First-principles data

La₂Ni₃GaGe₄ (P-4m2), neutral germanium-on-nickel antisite (Ge_{Ni}) (4-fold site), 30 atoms per supercell by GGA-PBEsol => density of states within about 0.4 eV of the Fermi level 0.359 states/eV per atom
Zr4GaSb (P4/mcc), neutral Sb vacancy, 24-atom cell by HSE06 hybrid DFT => density of states within about 0.4 eV of the Fermi level 0.599 states/eV per atom
Be₁₂Au (I4/mmm), indium on the gold site (In_{Au}), 1 out of 4 by r2SCAN+SOC => density of states within about 0.4 eV of the Fermi level 0.238 states/eV per atom
Si2N2O (Cmc21), Mn substituting for Si, 1 in 16 by r2SCAN+rVV10 => substitution energy 4.23 eV
(11-20) Lu₂O₂Se surface (P6₃/mmc), 7.4 Å thick by HSE06 hybrid DFT => ionization potential 5.62 eV
(100) YFeF₆ surface (C2/m), 10.5 Å thick by GGA-PBEsol => largest spin moment on one atom 4.034 μB
AuAlTe₂ (I-42d) by PET-OMat-S+D3(BJ) (machine-learned potential) => volume 29.6 Å³/atom
CaYAuSn (F-43m) by rev-vdW-DF2 => density of states within about 0.4 eV of the Fermi level 0.422 states/eV per atom